Calculated properties

Crystal	Space group	System	Theory	Result
Zn4Cu3	I4/mmm	-	WC	near-Fermi-level density of states (DOS, window half-width ≈ 0.2 eV) 0.230 states/eV per atom
PdHf2Cr	Fm-3m, cubic	-	DFT-r2SCAN	near-Fermi-level density of states (DOS, window half-width ≈ 0.2 eV) 0.592 states/eV per atom; arithmetic mean of the Voigt and Reuss shear moduli 62.00 GPa; Hill-averaged Young's modulus 165.3 GPa; stiffness matrix element C11 273.0 GPa; stiffness matrix element C12 110.8 GPa; stiffness matrix element C44 51.74 GPa
W2Ta3CN4	P3m1, trigonal	-	DFT-r2SCAN	near-Fermi-level density of states (DOS, window half-width ≈ 0.2 eV) 0.219 states/eV per atom; arithmetic mean of the Voigt and Reuss shear moduli 240.7 GPa; Hill-averaged Young's modulus 593.9 GPa; stiffness matrix element C11 681.9 GPa; stiffness matrix element C12 205.0 GPa; stiffness matrix element C13 189.5 GPa
GaAlPd2Mg6	Pmm2, orthorhombic	+1% strain along [010], no Poisson relaxation	LAK	near-Fermi-level density of states (DOS, window half-width ≈ 0.2 eV) 0.335 states/eV per atom